Simulation summary

When In<sub>2</sub>C<sub>3</sub>N<sub>6</sub> (space group C2/m, No. 12) is calculated with hybrid DFT (HSE06), the average distance from the In site to its 7 nearest neighbors is 2.366 Å.

We ran DFT (r2SCAN) on YInC<sub>3</sub>N<sub>6</sub> (space group Cm, No. 8) and found that its average distance from the In site to its 7 nearest neighbors is 2.391 Å.